{"compound": "SrGa₃", "space_group": "#194", "method": "r2SCAN", "electrons per atom (filled shells, Ga 4s)": 1.3, "band centre from the Fermi level (filled shells, Ga 4s) [eV]": -5.45, "electrons per atom (filled shells, Ga 4p)": 2.2, "band centre from the Fermi level (filled shells, Ga 4p) [eV]": -2.89}
{"compound": "La₂Pt₃AuGe₄", "space_group": "#115", "method": "r2SCAN", "interband ε2 (0.5 eV)": 52, "interband ε2 (0.75 eV)": 34, "interband ε2 (1 eV)": 22, "interband ε2 (1.25 eV)": 20, "interband ε2 (1.5 eV)": 17, "interband ε2 (2 eV)": 14}